Calculated properties

Compound, Case, Method, Remark, Shortest Ni–Al bond [Å], Longest Ni–Al bond length [Å], Shortest Ni–Ni bond [Å], Maximum Ni–Ni bond length [Å], r(Ni_surf–Si_ads) [Å]
pristine NiAl(110), "surface Ni atom (bonded to 6 Al and 4 Ni, and to Si of the adsorbate; 0.1 Å below the adsorbate-free surface's top heavy atom) beside reacted trisilylamine (split into H7NSi3 (on Al and Ni) and 2 × H (on Ni)), surface coverage 1.08 nm⁻²", r²SCAN+rVV10, other products may be lower, 2.43, 2.58, 2.78, 2.90, 2.22